dried amorphous SiO₂ surface exposing strained Si sites (free OH density 1.4 nm⁻²), reaction HfCl4 → HfCl3* + Cl* (opening one of the surface's Si-O bonds), slab cell with a surface area of 1.45 nm²; r2SCAN+rVV10 (remark: one patch of a glass that a learned potential made; the slab has a lower form); Bader charge of the reacting Si atom at the transition state: 3.30 e; Bader charge of the reacting O atom at the transition state: -1.50 e; Bader charge of the reacting Hf atom at the transition state: 2.52 e; Bader charge of the reacting Cl atom at the transition state: -0.68 e